DFT results

TbWO4Br [P-1] was studied in r²SCAN, where its energy separation between the two highest valence bands equals 0.57 eV.